Calculated properties

* MgTiRh [P4/nmm, #129], compare: mixture: PBEsol against the same mixture relaxed again E(compound) − E(competing-phase mixture) in PBEsol -10 meV atom⁻¹
* Sr2Mg12Pt7 [P-6, #174], compare: mixture: PBEsol against the same mixture relaxed again E(compound) − E(competing-phase mixture) in PBEsol 11 meV atom⁻¹
* CuAsSe [Pnma, #62], compare: mixture: PBEsol against the same mixture relaxed again E(compound) − E(competing-phase mixture) in PBEsol -31 meV atom⁻¹
* Sr4Pd5Zn3 [P-6m2], compare: mixture: PBEsol against the same mixture relaxed again E(compound) − E(competing-phase mixture) in PBEsol 86 meV atom⁻¹
* Hf5Si3 [P63/mcm, #193], compare: mixture: PBEsol against the same mixture relaxed again E(compound) − E(competing-phase mixture) in PBEsol 34 meV atom⁻¹
* HfCuSi2 [P4/nmm, #129], compare: mixture: PBEsol against the same mixture relaxed again E(compound) − E(competing-phase mixture) in PBEsol -13 meV atom⁻¹
* Ta4N5 [I4/m, #87], compare: mixture: PBEsol against the same mixture relaxed again E(compound) − E(competing-phase mixture) in PBEsol -4 meV atom⁻¹
* CaPd2As2 [I4/mmm, #139], compare: mixture: PBEsol against the same mixture relaxed again E(compound) − E(competing-phase mixture) in PBEsol 8 meV atom⁻¹